First-principles data

amorphous HfO₂ with 6.7 OH/nm², reaction [C6H6N]* + ZrCl4 → Cl* + [C6H6N]ZrCl3 at a full inhibitor layer of aniline (bound by aniline + OH* → C6H6N* + H2O; 4.2 per nm²), less one molecule per cell,, cell footprint 1.19 nm², gas pressure set to 10 Pa | transition-state theory on ωB97M-V//r2SCAN+rVV10 (remark: not checked against measurements; from a constrained structure, not a true saddle; in the adsorbed product the ligand only bridges to the surface; one patch of a glass that a learned potential made; the constraint may raise the top; the products lie above the transition state; with estimated vibrations) | log10 of the net rate per site in s⁻¹, ignoring competing reactions (150 °C) -7.1 | log10 of the net rate per site in s⁻¹, ignoring competing reactions (250 °C) -2.2 | log10 of the net rate per site in s⁻¹, ignoring competing reactions (350 °C) 0.4
bare TiN(100) surface, reaction Mo(cht)(CO)3 → C10H7MoO3* + H* (by C-H scission, on the surface's metal atoms; Mo(cht)(CO)3 = tricarbonyl(cycloheptatriene)molybdenum) at a full inhibitor layer of ethanol (bound by EtOH → C2H5O* + ½ H2; 6.7 per nm²), less one molecule per cell,, cell footprint 1.78 nm², gas pressure set to 10 Pa | transition-state theory on optB88-vdW//r2SCAN+rVV10 (remark: not checked against measurements; with estimated vibrations) | log10 of the rate constant of the reaction from the adsorbed state in s⁻¹ (250 °C) -12.1
bare Cu(111) surface, reaction C4H11O3Si* + H2 → Si(nBu)(OH)3 + H* at a full inhibitor layer of butyltrihydroxysilane (bound by Si(nBu)(OH)3 → SiC4H11O3* + ½ H2; 5.4 per nm²), slab cell with a surface area of 1.48 nm² | RPBE//r2SCAN+rVV10 (remark: r2SCAN+rVV10 missed its lab check on layers' densities and losses; the reference surface relaxed to a lower form) | reaction energy (from the separated reactants to the adsorbed products) 0.57 eV | reaction energy (from the separated reactants to the separated products, with the surface annealed) -2.05 eV
bare Ru(0001) surface, bis(1-dimethylamino-2-propoxo)copper adsorbed, cell footprint 1.57 nm², gas pressure set to 10 Pa | transition-state theory on optB88-vdW//r2SCAN+rVV10 (remark: not checked against measurements; the adsorbed molecule has a nearly broken bond) | log10 of the equilibrium fractional coverage by the intact molecule, ignoring reactions (250 °C) 0.0
amorphous SiO₂ with 4.1 OH/nm², MoO2Cl2 adsorbed on a full inhibitor layer of (dimethylamino)dimethyl(3,3,3-trifluoropropyl)silane (bound by SiMe2(C2H4CF3)(NMe2) + H* → SiC5H10F3* + C2H7N; 2.1 per nm²), slab cell with a surface area of 1.45 nm² | transition-state theory on optB88-vdW//r2SCAN+rVV10 (remark: not checked against measurements; one patch of a glass that a learned potential made; the slab has a lower form; with estimated vibrations) | log10 of the rate constant of molecular desorption in s⁻¹ (250 °C) 11.4 | log10 of the rate constant of molecular desorption in s⁻¹ (400 °C) 12.5 | log10 of the rate constant of molecular desorption in s⁻¹ (550 °C) 13.2
wurtzite CoO(0001) with 5.7 bridging OH per nm² (a model of cobalt's native oxide), reaction C4H9O3P* + H* → C4H10 + O3P* at a full inhibitor layer of butylphosphonic acid (bound by BuPO3H2 → PC4H10O3* + H*; 2.8 per nm²), 1.40 nm² cell | HSE06-D3(BJ)//r2SCAN+rVV10 (remark: r2SCAN+rVV10 missed its lab check on layers' densities and losses; a product that is written as adsorbed lies loose; its electronic state is in doubt; other bonds change too) | reaction energy (to the adsorbed products) 3.61 eV | reaction energy (to the separated products) 4.14 eV | desorption energy of the gaseous product 0.53 eV
OH/H-terminated Si₀.₅Ge₀.₅(100) (Si-OH and Ge-H on every dimer, alternating from side to side along the row), reaction O-[C3H9Si]* + HfCl4 → O-HfCl3* + [C3H9Si]Cl at a full inhibitor layer of (dimethylamino)trimethylsilane (bound by SiMe3(NMe2) + H* → SiC3H9* + C2H7N; 3.3 per nm²), less one molecule per cell,, cell footprint 1.22 nm², gas pressure set to 10 Pa | transition-state theory on optB88-vdW//r2SCAN+rVV10 (remark: not checked against measurements; one random arrangement of the alloy; with estimated vibrations) | log10 of the rate constant of the reaction from the adsorbed state in s⁻¹ (250 °C) -8.7
bare W(110) surface, reaction Mo(NMe2)4 → C8H23MoN4* + H* (by C-H scission; Mo(NMe2)4 = tetrakis(dimethylamido)molybdenum) at a full inhibitor layer of butanethiol (bound by BuSH → C4H9S* + ½ H2; 6.1 per nm²), less one molecule per cell,, cell footprint 1.48 nm², gas pressure set to 10 Pa | transition-state theory on optB88-vdW//r2SCAN+rVV10 (remark: not checked against measurements; from a constrained structure, not a true saddle; the final products' energy is unknown; the reference layer relaxed to a lower form; with estimated vibrations) | log10 of the net rate per site in s⁻¹, ignoring competing reactions (150 °C) -49.4 | log10 of the net rate per site in s⁻¹, ignoring competing reactions (250 °C) -41.2 | log10 of the net rate per site in s⁻¹, ignoring competing reactions (350 °C) -35.5